First-principles data

When an O atom (bonded to 2 In and 1 Ga; 1.51 Å from the defect) at an O vacancy holding two H (charge +2; as one H on metal and a hydroxyl; the missing O was bonded to 2 In and 1 Zn; nearest metals In at 2.0 Å, In at 2.3 Å, Zn at 2.7 Å, Ga at 3.4 Å and Ga at 3.6 Å) in amorphous-phase InGaZnO₄ is calculated with r2SCAN (remark: such values missed their lab check; a learned potential made the glass; the structure isn't a minimum in HSE06), the quadrupole coupling C_Q of ¹⁷O is -3.01 MHz and the field-gradient asymmetry η is 0.66.
We ran HSE06 on r²SCAN geometries on an O atom (bonded to 2 In, 1 Ga and 1 Zn at 1.85 to 2.47 Å) in amorphous multicomponent oxide with In, Ga and Zn cations in a mole ratio of 1:3:2 (quenched structure 3, no defects) (remark: such values missed their lab check; a learned potential made the glass) and found that its quadrupole coupling C_Q of ¹⁷O is 4.90 MHz.
When an O atom (bonded to 1 In and 2 Zn; 2.98 Å from the defect) at interstitial H (charge -1; as a hydroxyl; nearest metals Zn at 2.5 Å, Zn at 2.5 Å, Zn at 2.5 Å, Zn at 2.6 Å and Zn at 3.1 Å) in amorphous In-Ga-Zn oxide (In:Ga:Zn = 1:1:4) is calculated with LAK on r²SCAN geometries (remark: such values missed their lab check; a learned potential made the glass; metals trap two of the electrons, and in HSE06 such forms are almost never as stable as charge +1; the sign means little, as η is near 1), the quadrupole coupling C_Q of ¹⁷O is 2.93 MHz.
We ran LAK on r²SCAN geometries on an O atom (bonded to 3 Ga and 1 Zn; 2.78 Å from the defect) at an O vacancy (charge +2; the missing O was bonded to 3 Ga; nearest metals Ga at 2.0 Å, Ga at 2.1 Å, Ga at 2.2 Å, Zn at 2.7 Å and Zn at 3.1 Å) in amorphous multicomponent oxide with In, Ga and Zn cations in a mole ratio of 1:2:1 (remark: such values missed their lab check; a learned potential made the glass) and found that its quadrupole coupling C_Q of ¹⁷O is 2.09 MHz.